Calculated properties

Formula, Space group, System, Functional, Surface energy [J m⁻²]
CsAuI4O12, P-1, (010) surface, DFT (r2SCAN), 0.29